Computed values

rev-vdW-DF2 predicts that IrO(chd)* dissociation to IrO* + chd* on the (211) surface of iridium (chd: 1,3-cyclohexadiene) (remark: DFT didn't follow the whole path) has a Ir-C distance in the transition state (breaking bond) of 2.30 Å, a magnitude of the transition state's imaginary frequency (rigid slab) of 130 cm-1, a net Bader charge on the adsorbate in the transition state of -0.38 e and a zero-point correction to the forward barrier of -0.02 eV.